DFT (r2SCAN) gives Si substituting for Co at the Σ9 (221)[1-10] symmetric tilt grain boundary in fluorite CoSi2 (substituting on the most compressed Co site, one antisite atom per 1.27 nm²) (remark: not checked against measurements) an energy of the segregated solute minus that of the solute on a substitutional site in bulk CoSi2 of 0.42 eV.